First-principles data

compound; symmetry; system; functional; remark; e²qQ/h for ⁶⁹Ga [MHz]; local spin population from Voronoi analysis [electrons]
wurtzite GaN; P63mc; vacancy-hydrogen pair (V_Ga–H_i), charge +1, spin 3/2, about Cs symmetry, nucleus: Ga with 4 N at 1.93 to 1.95 Å, 1.94 Å from the atom with the most spin, mean of 2 alike; PBEsol on HSE06 geometries; "a state with opposed spins is lower; the ground state is unsure"; 10.7; -0.001